When NaGaSi2O6 (Pbca) is calculated with r²SCAN, the net magnetization is 0.00 μ_B/atom. We ran r²SCAN on Pd₂AuTl (P4/mmm, tetragonal) and found that its net magnetization is 0.00 μ_B/atom. We ran PBEsol on TbCu₂Al (Fm-3m, cubic) (remark: 4f moments left out) and found that its net magnetization is 0.00 μ_B/atom. We ran r2SCAN+rVV10 on PbLa2Sb2Te3 (P4/nmm) and found that its net magnetization is 0.00 μ_B/atom. We ran HSE06 on BeSiP₂ (I-42d, tetragonal) and found that its net magnetization is 0.00 μ_B/atom. We ran r2SCANh on CsPdSe (P21/c) and found that its net magnetization is 0.00 μ_B/atom. When (NH₄)₂ThW₆(S₂)₆S₂Cl₁₄ (R-3, rhombohedral) is calculated with HSE06+D3, the net magnetization is 0.00 μ_B/atom. We ran r²SCAN on HfTi₂O (Cmmm, orthorhombic) and found that its net magnetization is 0.00 μ_B/atom. We ran r2SCAN+rVV10 on Hg₉Te (R3m, rhombohedral) and found that its net magnetization is 0.00 μ_B/atom. When AgNb₃VS₈ (R3m, rhombohedral) is calculated with r2SCAN+rVV10 (remark: the magnetic order is undecided), the net magnetization is 0.15 μ_B/atom. We ran r2SCAN+rVV10 on Sr₂La₅O₃N₄ (I4/mmm, tetragonal) and found that its net magnetization is 0.00 μ_B/atom. We ran r2SCAN+rVV10 on RhTe₂ (Pa-3, cubic) and found that its net magnetization is 0.00 μ_B/atom. When AlWO₄ (P-42₁m, tetragonal) is calculated with r2SCAN+U, the net magnetization is 0.00 μ_B/atom. When Pt₄Br₇F₉ (P1, triclinic) is calculated with rev-vdW-DF2, the net magnetization is 0.00 μ_B/atom. When MgFeO₂ (I4₁/amd, tetragonal) is calculated with r²SCAN, the net magnetization is 0.00 μ_B/atom. When Ga₃AlN₄ (Cmcm, orthorhombic) is calculated with HSE06, the net magnetization is 0.00 μ_B/atom. When Mg₈Hg₇RuSe₈S₈ (Cm, monoclinic) is calculated with r2SCAN+rVV10, the net magnetization is 0.12 μ_B/atom. We ran r²SCAN on orthorhombic Sc₂W₃O₁₂ and found that its net magnetization is 0.00 μ_B/atom. We ran r2SCANh on MgUHf22O24N16 (Pm) and found that its net magnetization is 0.00 μ_B/atom. We ran r2SCAN+rVV10 on Y3ScS6 (P21/m) and found that its net magnetization is 0.00 μ_B/atom. We ran r²SCAN on V₆SiC₄ (Cmcm, orthorhombic) and found that its net magnetization is 0.00 μ_B/atom. When Ge₄Si₅O₁₈ (C2, monoclinic) is calculated with r²SCAN, the net magnetization is 0.00 μ_B/atom. When m-Ni₄B₃ is calculated with r²SCAN, the net magnetization is 0.00 μ_B/atom. We ran HSEsol on La₂MgSiO₆ (R-3, rhombohedral) and found that its net magnetization is 0.00 μ_B/atom. When CsTi₁₈Ru₂Bi₈O (P-3m1, trigonal) is calculated with r2SCAN+rVV10 (remark: the magnetic order is undecided), the net magnetization is 0.00 μ_B/atom. We ran r²SCAN on PdAuRe₂N₄ (Pmmm, orthorhombic) and found that its net magnetization is 0.00 μ_B/atom. When HfTa₂C₂ (P6₃mc, hexagonal) is calculated with r²SCAN, the net magnetization is 0.00 μ_B/atom. When MgSn₄Se₅ (R-3m, rhombohedral) is calculated with r2SCAN+rVV10, the net magnetization is 0.00 μ_B/atom. When PdXe35 (P-6m2) is calculated with rev-vdW-DF2, the net magnetization is 0.00 μ_B/atom. We ran PBEsol on KSc₂OTe₂ (P4/mmm, tetragonal) and found that its net magnetization is 0.00 μ_B/atom. When W7Tc2Si (P4/mmm) is calculated with r²SCAN, the net magnetization is 0.00 μ_B/atom. We ran HSE06 on Y₁₁W₁₂SbO₄₈ (Cm, monoclinic) (remark: the magnetic order is undecided) and found that its net magnetization is 0.03 μ_B/atom.